crystal	case	functional	remark	result
reduced-density amorphous InGaZnO4 (ρ = 5.53 g cm⁻³)	Zn atom (bonded to 4 O; 3.14 Å from the defect) at interstitial H (charge -1; as H on metal; nearest metals Zn at 1.6 Å, Ga at 2.0 Å, Zn at 3.0 Å, Zn at 3.1 Å and In at 3.2 Å)	HSE06 on r2SCAN geometries	such values missed their lab check; a learned potential made the glass; usually not the lowest form at this charge	electric quadrupole interaction constant C_Q(⁶⁷Zn) 29.3 MHz
amorphous SiO2 with 4.1 OH per nm²	reaction [C2H3O2]* + Mo(C6H6)2 → [C2H3O2]Mo(C6H6)* + C6H6 at a full inhibitor layer of acetic acid (bound by AcOH + OH* → C2H3O2* + H2O; 3.4 per nm²), 1.45 nm² cell, gas at 10 Pa	transition-state theory on r2SCAN+rVV10	not checked against measurements; a structure isn't fully relaxed; from a constrained structure, not a true saddle; one patch of a glass that a learned potential made; the slab has a lower form; with estimated vibrations	log10(r_net / s⁻¹) per site at 150 °C, competing reactions neglected -16.9; log10(r_net / s⁻¹) per site at 250 °C, competing reactions neglected -13.8; log10(r_net / s⁻¹) per site at 350 °C, competing reactions neglected -11.6
TaBr5/Al-terminated Al3Ta(110) with an Br precoverage of 7.2 nm⁻²	1.4 nm² surface supercell	rev-vdW-DF2	this method missed its lab check on clean surfaces; the surface itself rearranges; may include a further rebuilding of the surface; it binds differently on the clean surface	adsorption energy difference from the bare surface (positive if weaker) 1.89 eV
gas-phase reaction RuF3 → RuF2 + F	-	r2SCAN+rVV10//PBE0-D3(BJ)	not checked against measurements; spin-orbit coupling is treated only roughly	ΔH_298K of reaction 348.7 kJ/mol
I atom adsorbed on the Al/Ni-terminated (110) surface of NiAl	-	detailed balance with unit sticking on r2SCAN+rVV10//rev-vdW-DF2	the same calculation in rev-vdW-DF2 missed its lab check on binding energies	log10(k_des/s⁻¹) at 200 °C -16.5; log10(k_des/s⁻¹) at 300 °C -11.2; log10(k_des/s⁻¹) at 400 °C -7.5
chlorinated monoclinic HfO2(-111) surface with 2.3 terminal and 6.9 bridging Cl atoms per nm²	reaction Cl* + SiMe3(NMe2) → NMe2* + SiMe3Cl (SiMe3(NMe2) = (dimethylamino)trimethylsilane), 1.31 nm² surface unit cell	r2SCAN+rVV10	this method missed its lab check on barriers; includes the strain of a crowded layer	activation barrier relative to the adsorbed state 3.00 eV; ETS relative to the separated reactants 2.49 eV
[MoCl5···Si(NH2)(OSiH3)3]‡ transition state on the gas-phase pathway to Mo(NH2)Cl4 + SiCl(OSiH3)3	doublet path; second reactant: a molecular model of an amino group on oxide; surface modeled: silicon oxynitride	ωB97X-D3(BJ)	-	bond-breaking Mo···Cl distance 2.66 Å; Mayer bond order of the breaking Mo–Cl bond 0.44; bond-breaking Si···N distance 2.34 Å; Mayer bond order of the breaking Si–N bond 0.38; Mo···N separation in the nascent bond 1.99 Å; Mayer bond order of the incipient Mo···N bond 0.97
the reaction MoOF4* → MoF4* + O* on Mo(111)	-	RPBE//rev-vdW-DF2	it probably has a faster way to split; a reactant or product has no intact minimum; further bonds break past the saddle	energy barrier for the surface reaction from the adsorbed initial state 0.78 eV; transition-state level on the energy profile, with the gas-phase reactant as zero -2.41 eV
reaction TiCl4* + SiH3* → TiCl3* + SiH3Cl* on Si-terminated C49-TiSi2(021) (axes a < c < b)	-	harmonic transition-state theory on RPBE//rev-vdW-DF2	the surface itself rearranges; DFT didn't follow the whole path	300 °C reverse rate constant per site at unit coverages, log10(k/s⁻¹) 7.1
gaseous NiCl2(SMe2)	name: dichloro(dimethyl sulfide)nickel	ωB97M-V//ωB97X-D3(BJ)	-	Ni 3d contribution to the orbital occupied by the extra electron at the optimized anion geometry 91 %; Cl 3p contribution to the orbital occupied by the extra electron at the optimized anion geometry 8 %; RMS radius of the excess-electron orbital in the relaxed anion 1.1 Å
NO adsorbed on Si-terminated ZrSi2(021) (axes c < a < b)	-	RPBE//rev-vdW-DF2	the same calculation in rev-vdW-DF2 missed its lab check; the surface itself rearranges	E_ads (negative if bound) -1.94 eV; E_f [NH3(g)/H2O(g)/H2(g) reference] 2.15 eV
nitrided SiO2 film on the Si(001) substrate	Si atom (bonded to 3 O at 1.62 to 1.64 Å and 1 Si at 2.36 Å; 0.2 Å into the amorphous SiO2 from the interface) in a stack	HSE06 ΔSCF	atoms' shifts narrowly missed their lab check; one small model of the interface; the frozen core made Si's shifts 12% too large in test molecules; includes this model's interface dipole	EB − ⟨EB⟩ for Si 2p (average taken inside the Si layer) 2.58 eV